Calculated properties

Within r2SCAN meta-GGA, rhombohedral ZrTiC$_{2}$ (zirconium titanium carbide) (space group R$\bar{3}$m) is found to have a mass per unit volume of 5.83 g/cm³, an energy above the convex hull of competing phases of 64 meV per atom, an E$_{coh}$ per atom of 7.33 eV/atom and an electronic DOS g(E$_{F}$) of 0.13 per eV per atom.
Within r2SCAN meta-GGA, TiBe3Cd4Sn8P16 (space group I-4) is found to have an enthalpy of formation of -0.2 eV/atom.